Computed values

When conversion of surface-bound cyclo[C(CH2CH)CHCHCHCH] to cyclo[C(CH2C)CHCHCHCH] by O adatoms, with OH* as co-product, on Ir(100) is calculated with r2SCAN+rVV10//rev-vdW-DF2 (remark: not checked against measurements), the reaction energy (each species adsorbed separately) is -0.26 eV.
We ran optB88-vdW//rev-vdW-DF2 on BF2* dissociation to BF* + F* at the (100) surface of rhodium (remark: not checked against measurements) and found that its reaction energy (each species adsorbed separately) is 0.19 eV.
We ran rev-vdW-DF2//r2SCAN+rVV10 on the reaction Zn-O-H* + InMe3 → Zn-O-InMe2* + CH4 (next cycle's ligand exchange; following O-H* + ZnMe2 → O-ZnMe* + CH4 and then O-ZnMe* + H2O → O-Zn(OH)* + CH4; the grafted Zn is bonded to one O and one OH of the surface) on α-cristobalite SiO2(101) with 4.9 single silanols per nm² (1.63 nm² cell) (remark: not checked against measurements; other bonds change too) and found that its reaction energy (from the separated reactants to the separated products) is -1.62 eV, its reaction energy (from the separated reactants to the adsorbed products, before desorption) is -1.71 eV and its desorption energy of the gaseous product is 0.09 eV.
When the NH3* → NH2* + H* step on an Ru(10-15) slab with 2.4 Me-amd per nm² already adsorbed (1.69 nm² cell, Me-amd: N,N'-dimethylacetamidinate) is calculated with optB88-vdW//rev-vdW-DF2 (remark: not checked against measurements), the reaction energy (each species adsorbed separately) is -0.37 eV.